When 3R-tantalum(IV) selenide is calculated with HSE06+D3(BJ), the near-Fermi-level density of states (DOS, window half-width ≈ 0.4 eV) is 0.542 states/eV per atom.
When BaSrZnAl in R3m, No. 160 is calculated with GGA-PBEsol, the near-Fermi-level density of states (DOS, window half-width ≈ 0.2 eV) is 1.132 states/eV per atom and the mean Fermi speed is 2.296 10⁵ m/s.